Calculations on willemite-II trisilicon tetranitride in #220 with SevenNet-l3i5+D3(BJ) (machine-learned potential) yield an energy relative to the P63/m phase of 68.37 meV/atom. With PET-MAD-S 1.6+D3(BJ) (machine-learned potential), we obtain for Ge3N4 (trigermanium tetranitride) in #220 an energy relative to the P63/m phase of 50.77 meV/atom.